Computed values

| Crystal | Symmetry | System | Functional | Remark | Result |
|---|---|---|---|---|---|
| SbP₅ | P2₁/m, no. 11 | (001)-oriented surface, t_film = 10.8 Å | HSE | - | calculated minimum direct band gap 1.219 eV |
| hafnium titanium sulfide (Hf₄TiS₁₀) | P3̄m1, no. 164 | Sb_Ti defect, 1-in-4 replacement | r2SCAN+D3(BJ) | - | substitution energy 3.67 eV |
| TiS | P63/mmc | (11-20) surface, 8.0 Å film | r²SCAN | - | E_vac − EF 3.72 eV |
| intermetallic Ta₂Fe₃Co | P6₃/mmc, no. 194 | (101̄0)-oriented surface, t_film = 12.2 Å | r²SCAN | - | density of states N(E) averaged over approximately EF ± 0.2 eV 0.950 states/eV per atom; spin polarization ratio near the Fermi energy 6.07 %; maximum local spin moment 3.058 μ_B |
| intermetallic ErCoIn₅ | P4/mmm, no. 123 | Cu_Co defect, 1-in-4 replacement | GGA-PBEsol | doubtful | substitution energy 0.08 eV |
| Sn3GeS4Se4 | P2/m | - | r2SCAN+D3(BJ) | - | a 6.126 angstrom; unit-cell parameter b 3.685 angstrom; lattice parameter c 12.74 angstrom |
| Ge₅Si | P2₁, no. 4 | Sn_Ge defect (site 2 of 5), 1-in-20 replacement | vdW-DF | doubtful: it includes the strain energy of another functional's geometry | substitution energy 0.31 eV |
| intermetallic RuIrCo₃ | Imm2, no. 44 | (010)-oriented surface, t_film = 7.1 Å | GGA-PBEsol | - | surface formation energy 3.14 J/m^2 |